| formula | symmetry | functional | remark | result |
|---|---|---|---|---|
| ordered Ba0.5Ca0.5S | R-3m | r2SCAN | - | cell volume per atom 27.9 Å3/atom |
| K6Au2IBr3 | C2 | WC | doubtful: it includes the strain energy of another functional's geometry | E_f -1.21 eV per atom |